ωB97M-V//r2SCAN+rVV10 gives the reaction H2O(g) → OH* + H* (dissociative adsorption; OH goes to the Ga atom and H to the As atom) at two bonded surface atoms (bare Ga and bare As) on bare GaAs(110) surface (surface cell area 1.35 nm²) (remark: not checked against measurements) an adsorption energy prior to reaction, negative for binding of -0.93 eV, an E(product) − E(separated reactants) of -0.03 eV and an E(product, best site found) − E(separated reactants) of -0.50 eV. HSE06 on r2SCAN geometries predicts that an In atom (bonded to 5 O; 2.54 Å from the defect) at interstitial H (charge -1; as a hydroxyl; nearest metals Ga at 2.4 Å, In at 2.5 Å, In at 2.7 Å, In at 2.7 Å and In at 2.8 Å) in amorphous InGaO_x (In/Ga = 2/1) (remark: such values missed their lab check, which had only other elements; a learned potential made the glass; metals trap two of the electrons, and in HSE06 such forms are almost never as stable as charge +1) has a QCC C_Q for In-115 of -155 MHz. r2SCAN-D4/SMD//B3LYP-D4 gives the reaction of Si(NH₂)F₂-N(SiH₃)₂ (Si3N4 cluster model) with two HF in water to break the Si–N bond (associative mechanism, 3 additional explicit waters, preformed etchant complex at 1 mol/L) (remark: this method missed its lab check) a ΔG(TS4) vs. separated reactants (Si–N cleavage, 25 °C) of -74.8 kJ/mol and a Gibbs free energy change from the separated reactants to the product complex at 25 °C of -119.4 kJ/mol. r2SCAN+rVV10 predicts that the band of the Si-H stretch of SiH bonded to three C (5 modes per cell) at the reacting site before the step Si-H* + Hf(NMe2)4 → Si-Hf(NMe2)3* + HNMe2 on 4H-SiC(0001), with one H on each top Si atom (1.0 nm² cell) has an intensity-weighted harmonic frequency ΣI_iω_i/ΣI_i of 2185 cm⁻¹, a Morse estimate of the anharmonic vibrational wave number of 2110 cm⁻¹ and a harmonic band position after H → D exchange of 1572 cm⁻¹. HSE predicts that oxygen-vacancy-assisted migration of oxygen-site sulfur in β-Ga₂O₃ (space group C2/m) (path: the lowest for long-range travel along one line, charge 0) (remark: a rival form or path lies close; not checked against measurements) has a migration volume ΔVm = ∂Em/∂P of 5.9 Å^3, a ∂Em/∂ε_biax in the (001) plane, tensile strain positive of -173 meV/% and a slope of the hopping barrier versus tensile strain for uniaxial loading along [100] of 4 meV/%. HISS gives a missing As atom near the Al₂O₃/In₀.₅Ga₀.₅As(001) interface, As-terminated on the In₀.₅Ga₀.₅As side (top interface Al₂O₃/In₀.₅Ga₀.₅As(001) with As termination, no. 1, 1.1 Å on the In₀.₅Ga₀.₅As side) (remark: one site in one model; the same calculation in HSE06 missed its lab check) a (+3/+1) charge transition level above the VBM of In₀.₅Ga₀.₅As of 0.39 eV. GGA-PBEsol predicts that the m-ZrO₂(1̄11)-supported Rh_2 cluster (bare support) (most stable configuration found, no reaction with the surface) (remark: the same calculation in r2SCAN+rVV10 missed its lab check) has an energy per metal atom referenced to the bulk phase of the metal of 2.55 eV and an energy released per atom on forming the adsorbed cluster from free gas-phase atoms (positive if exothermic) of 4.12 eV. PBEsol ΔSCF on r2SCAN geometries gives the (C_Ge–Bi_Ge) defect complex in diamond-cubic Ge (at the measured lattice, charge -1, atom: Ge with 1 C at 1.98 Å and 3 Ge at 2.43 to 2.52 Å, 2.0 Å from the defect) (remark: such values missed their lab check; one k-point can split like atoms by about 0.3 eV) a Ge 2p BE shift vs. pristine crystal of 0.02 eV. PW6B95-D3(BJ)//ωB97X-D3(BJ) gives the gas-phase reaction Al(CH3CH(CH3)O)(CH3)2 + Si(OH)3(Si(OH)3) → Al(CH3CH(CH3)O)(Si(OH)3)(CH3) + Si(OH)3(CH3) (second reactant: a molecular model of an oxygen vacancy, which is an Si-Si bond; surface modeled: silica) (remark: not checked against measurements; another of the model's groups binds in the highest saddle, which may lie too low; a lower saddle may exist) an enthalpy of the singlet transition state for step 1 of 2 relative to the separated reactants at 298 K of -9.0 kJ/mol. HSE gives the (v_N–P_N) defect complex in hexagonal GaN (M_tot = 0 μ_B at q = +1, M_tot = 1 μ_B at q = 0, metastable state at q = +1) a ΔQ (+1/0) of 3.00 amu^½ Å and a max. atomic displacement, +1/0 of 0.19 angstrom. PBEsol ΔSCF on r2SCAN+rVV10 geometries predicts that a C atom (in C12H29N3Ta; bonded to 3 H and C; one of 7 alike) of the adsorbed product of the step O-H* + Ta(NtBu)(NEt2)3 → O-Ta(NtBu)(NEt2)2* + HNEt2 on hydroxyl-terminated hexagonal La₂O₃(0001) with a surface OH density of 10.0 nm⁻² (areal coverage of 0.83 per square nanometer) (remark: not checked against measurements; one of several forms of this termination; the surface is metastable, as it has a lower form; the product may have lower forms; a little less sure, as it converged slowly) has a core-level C 1s binding-energy shift (relative to C bonded to 3 H and C in gaseous Ta(NtBu)(NEt2)3, C-C 1.53 Å) of -1.44 eV. PBEsol at r2SCAN's lattice predicts that interstitial H in ZnTe (space group F-43m) (charge -1, C2v symmetry, local vibrational mode: the highest of 4, an asymmetric Zn-H-Zn stretch) has a vibrational wavenumber in the harmonic approximation using a cell with 64 sites and a single k point of 1349 cm⁻¹.